r2SCAN shifted to the HSE06 gap + spin-orbit coupling predicts that BiF₄Tl [P2₁/m, no. 11] has a static refractive index n(0) of 1.95, a high-frequency relative permittivity of 3.80, a RI at 589 nm of 2.01, a long-wavelength birefringence of 0.102, a 589 nm birefringence of 0.124 and a V-number of 23. r2SCAN meta-GGA gives AuSn₃Y₂ [Fmmm, no. 69] an average Y Bader charge of 1.63 e, an average Au Bader charge of -1.26 e and an average Sn Bader charge of -0.66 e. r2SCAN+rVV10 predicts that BrF₂IRa₂ [P4mm, no. 99] has a NN Ra–F separation of 2.73 Å, a NN Br–F separation of 3.50 Å and a NN Ra–I separation of 3.60 Å. HSE06 hybrid DFT gives C₂₂H₁₆Cl₂CuN₈O₈ [P1̄, no. 2] a maximum absolute site-projected moment within Cu spheres of 0.73 μB.